| compound | case | functional | remark | result |
|---|---|---|---|---|
| α-cristobalite SiO2(101) with 4.9 single silanols per nm² | reaction O-VO(OiPr)2* → O-VO(OH)(OiPr)* + MeCH=CH2 (alkene elimination; following O-H* + VO(OiPr)3 → O-VO(OiPr)2* + iPrOH; the grafted V is bonded to one O of the surface), 1.63 nm² cell | RPBE//r2SCAN+rVV10 | not checked against measurements | net reaction energy to the desorbed, separated products 0.59 eV; reaction energy to the separated products at the best site found 0.36 eV; energy of reaction to the adsorbed products (desorption not included) 0.57 eV; desorption energy of the gaseous product 0.02 eV |
| hydroxylated monoclinic HfO2(-111), with 2.3 terminal OH and 2.3 bridging OH per nm² | Al atom (bonded to C and 2 Cl, and to 2 O of the surface) of intact adsorbed AlMeCl2, coverage 0.76 per nm² | r2SCAN ΔSCF on r2SCAN+rVV10 geometries | its lab check passed, but had no case like this; its calibration, in a metal, may not carry over; a bond of the surface opens | EB(Al 2p3/2) (adsorbate-free surface E_vac = 0, calibrated to one experimental line) 79.02 eV |
| elementary step N2H4* → NH2NH* + H* on I-covered Mo(110) with 6.2 preadsorbed I atoms per nm² | cell cross-section 1.12 nm^2 | harmonic transition-state theory on rev-vdW-DF2 | this method missed its lab check on clean surfaces' barriers; any barrier to entering the layer is left out | log₁₀ of the reaction probability per gas-surface collision at 300 °C, without blocking by the layer -0.4 |
| (2×1)-reconstructed Si(100) surface with one Si–NH2 and one Si–H per dimer, all Si–NH2 on the same side of the row | surface N atom (bonded to 2 H and Si, and to Ta of the adsorbate; donating an H bond to N; 0.1 Å below the adsorbate-free surface's top heavy atom) beside intact adsorbed TaCl5, areal coverage of 0.85 per square nanometer | r2SCAN ΔSCF on r2SCAN+rVV10 geometries | its lab check passed, but had no case like this | EB(N 1s) (adsorbate-free surface E_vac = 0, calibrated to one experimental line) 403.22 eV |
| bare α-Al2O3(1-102) | etch step *OH + *OH → *O + H2O(g) (H2O forming from OH and a neighbouring OH; once the site has reacted with 2 HBr), 1.22 nm² cell | RPBE//r2SCAN+rVV10 | not checked against measurements; the initial surface may have a lower form | reaction barrier 1.27 eV; E(TS) − E(adsorbed products) 0.11 eV |
| 2-atom palladium cluster on the (111) surface of iridium | putative global minimum, unreacted with the surface | r2SCAN+rVV10 | this method missed its lab check; this method wrongly makes the bulk metal magnetic | formation energy per metal atom (reference: bulk metal) 0.34 eV |